Simulation summary

## BN (P-6m2)
LDA results
enthalpy of formation: 0.9 eV atom⁻¹
measured: BN (hexagonal, P63/mmc): formation enthalpy -60.7 kcal/mol (298 K, combustion calorimetry)